DFT results

crystal  method  remark  refractive index n at λ = 1550 nm
amorphous Sb50Te50  r²SCAN with HSE06's shift  a learned potential made the glass  5.247
glassy Ge30Se55S15  r²SCAN with HSE06's shift  a learned potential made the glass  2.331
glassy In11Ge40Te49  r²SCAN with HSE06's shift  a learned potential made the glass  4.679
amorphous Sb42Ge13Te34Se11  r²SCAN with HSE06's shift  a learned potential made the glass  5.025
glassy As24Sb35Se41  r²SCAN with HSE06's shift  a learned potential made the glass  3.941
glassy Ga19Ge44Te37  r²SCAN with HSE06's shift  a learned potential made the glass  4.245
glassy Ge10Te5Se85  r²SCAN with HSE06's shift  a learned potential made the glass  2.667
glassy Ge5Sb41Te54  r²SCAN with HSE06's shift  a learned potential made the glass  5.090